Calculated properties

Within PBEsol ΔSCF on r2SCAN+rVV10 geometries, a C atom (in C3H7O; bonded to 3 H and C; one of 2 alike) of reacted acetone (turned into C3H7O (with H from the slab, on Si)) on 2×1-reconstructed Si(100) slab with both atoms of every dimer singly H-terminated (surface coverage 0.85 nm⁻²) (remark: other products may be lower) is found to have a C 1s core-electron binding energy (CEBE) from the adsorbate-free substrate's vacuum level on a scale anchored to one measured line of 289.46 eV.
A C atom (bonded to 3 H and C; one of 4 alike) of intact adsorbed Hf(NEtMe)4 on bare (1̄11) surface of monoclinic HfO₂ (surface coverage 0.76 nm⁻²) was studied in r2SCAN ΔSCF on r2SCAN+rVV10 geometries (remark: its lab check passed, but had no case like this), where its C 1s core-electron binding energy (CEBE) from the adsorbate-free substrate's vacuum level on a scale anchored to one measured line equals 289.90 eV.
Within RPBE ΔSCF on r2SCAN+rVV10 geometries, a C atom (in C6H12; bonded to H and 2 C, and to Ru of the surface; C-C 1.49 to 1.53 Å, C-surface Ru 2.17 Å) of reacted 3-hexyne (turned into C6H11 (with H from the slab, on H and Ru)) on ruthenium (0001) bearing a complete H adlayer in the fcc positions (surface coverage 0.99 nm⁻²) (remark: its lab check passed, but had no case like this; other products may be lower) is found to have a C 1s binding energy (referenced to the Fermi level, calibrated to one measured line) of 283.21 eV.
A C atom (bonded to 3 H and Al; C-Al 2.01 Å) of intact adsorbed AlMe3 on SiO₂ (amorphous, 4.1 surface OH per nm²) (surface coverage 0.69 nm⁻²) was studied in HSE06 ΔSCF on r2SCAN+rVV10 geometries (remark: its lab check passed, but had no case like this; one small patch, and a learned potential made the glass; the surface is metastable, as it has a lower form; at best metastable, as a reacted form is lower), where its C 1s core-electron binding energy (CEBE) from the adsorbate-free substrate's vacuum level on a scale anchored to one measured line equals 288.68 eV.
Within r2SCAN ΔSCF on r2SCAN+rVV10 geometries, a C atom (bonded to 3 H and In; one of 3 alike) of intact adsorbed InMe3 on hydroxylated α-Al₂O₃(0001) surface with 15.3 bridging OH groups per nm² (surface coverage 0.73 nm⁻²) (remark: its lab check passed, but had no case like this) is found to have a C 1s core-electron binding energy (CEBE) from the adsorbate-free substrate's vacuum level on a scale anchored to one measured line of 287.93 eV.
Within PBEsol ΔSCF on r2SCAN+rVV10 geometries, a C atom (bonded to 3 H and Si; one of 3 alike) of intact adsorbed SiMe3Cl on Ir(111) with a quarter monolayer of O adsorbed at fcc hollows in a (2×2) pattern (surface coverage 0.98 nm⁻²) (remark: its lab check passed, but had no case like this; at best metastable, as a reacted form is lower; the hole is probably overscreened in this small cell) is found to have a C 1s binding energy (referenced to the Fermi level, calibrated to one measured line) of 284.09 eV.
Within r2SCAN ΔSCF on r2SCAN+rVV10 geometries, a C atom (bonded to 3 H and In; one of 3 alike) of intact adsorbed InMe3 on clean (100) surface of MgO (surface coverage 0.71 nm⁻²) (remark: its lab check passed, but had no case like this) is found to have a C 1s core-electron binding energy (CEBE) from the adsorbate-free substrate's vacuum level on a scale anchored to one measured line of 288.00 eV.
A C atom (bonded to 3 H and In; one of 2 alike) of intact adsorbed InMe3 on bare (110)-oriented molybdenum surface (surface coverage 0.89 nm⁻²) was studied in r2SCAN ΔSCF on r2SCAN+rVV10 geometries (remark: its lab check passed, but had no case like this; partly dissociated, with a bond stretched by over 18%; at best metastable, as a reacted form is lower), where its C 1s binding energy (referenced to the Fermi level, calibrated to one measured line) equals 282.93 eV.
A C atom (bonded to 3 H and C; one of 3 alike) of intact adsorbed (2,4-dimethylpentadienyl)(ethylcyclopentadienyl)ruthenium on clean (110) surface of RuAl (surface coverage 1.00 nm⁻²) was studied in PBEsol ΔSCF on r2SCAN+rVV10 geometries (remark: its lab check passed, but had no case like this; partly dissociated, with a bond stretched by over 18%), where its C 1s binding energy (referenced to the Fermi level, calibrated to one measured line) equals 284.94 eV.
A C atom (bonded to 2 O and C, and to N of the surface) of intact adsorbed tBuCOOH on clean (100) surface of TiN (surface coverage 0.86 nm⁻²) was studied in r2SCAN ΔSCF on r2SCAN+rVV10 geometries (remark: its lab check passed, but had no case like this; at best metastable, as a reacted form is lower; the hole is probably overscreened in this small cell), where its C 1s binding energy (referenced to the Fermi level, calibrated to one measured line) equals 288.58 eV.
Within HSE06 ΔSCF on r2SCAN+rVV10 geometries, a C atom (in C6H17N2OZr; bonded to 2 H, N and C; one of 2 alike) of the adsorbed product of the step O-Zr(NEtMe)3* + H2O → O-Zr(NEtMe)2(OH)* + HNEtMe (earlier: Zr(NEtMe)4 binds at O-H and loses NEtMe as HNEtMe) on InGaZnO₄ (amorphous, 6.9 surface OH per nm²) (surface coverage 0.86 nm⁻²) (remark: its lab check passed, but had no case like this; one small patch, and a learned potential made the glass; the surface is metastable, as it has a lower form; the product may have lower forms) is found to have a C 1s core-electron binding energy (CEBE) from the adsorbate-free substrate's vacuum level on a scale anchored to one measured line of 290.61 eV.
Within r2SCAN ΔSCF on r2SCAN+rVV10 geometries, a C atom (in C8H8O2Ru; bonded to H, 2 C and Ru; C-C 1.43 to 1.51 Å, C-Ru 2.23 Å; one of 2 alike) of the adsorbed product of the step Ru(chd)(CO)3 → Ru(chd)(CO)2* + CO (chd = 1,3-cyclohexadiene) on β-Si3N4(0001) with 6.0 NH2 and 6.0 NH per nm² (coverage 0.67 per nm²) (remark: its lab check passed, but had no case like this; the product may have lower forms) is found to have a C 1s core-electron binding energy (CEBE) from the adsorbate-free substrate's vacuum level on a scale anchored to one measured line of 287.98 eV.
A C atom (bonded to 3 H and C; one of 4 alike) of gaseous tetraethoxotitanium (Ti(OEt)4) (single molecule in vacuum) was studied in RPBE ΔSCF on r2SCAN+rVV10 geometries, where its C 1s photoelectron peak position on a vacuum-referenced binding-energy scale calibrated with one experimental line equals 290.35 eV and its XPS chemical shift of C 1s vs. C bonded to 4 H in CH₄(g) equals -0.49 eV.